MnNi5Ga4 intermetallic in P4/mmm | PET-OMat-S (machine-learned potential) | formation enthalpy -0.30 eV/atom
Mn3Sn intermetallic in Pm-3n | PBEsol+SOC (remark: not the ground state; doubtful: it includes the strain energy of another functional's geometry) | ΔE relative to P63/mmc 79.47 meV per atom
AuAg3 intermetallic in Pmm2 | SCAN+rVV10 (remark: doubtful) | average DOS within approximately ±0.2 eV of the Fermi level 0.297 states/eV per atom | avg. Fermi velocity v_F 10.93 10⁵ m/s
BaPbGe2O6 in Fm-3m | PBEsol | cell volume per atom 11.7 Å³/atom